Calculated properties

We ran TASK on nitrogen replacing a dangling-bond germanium atom back-bonded to three germanium atoms close to the Ge(001)–GeO<sub>2</sub> interface (1.4 Å on the germanium side of interface no. 2) (remark: one site in one model; shallow levels aren't counted) and found that its thermodynamically stable charge state with the Fermi level at the Ge valence band maximum is 0.00 e and its thermodynamically stable charge state for E<sub>F</sub> at the Ge CBM is -2 e.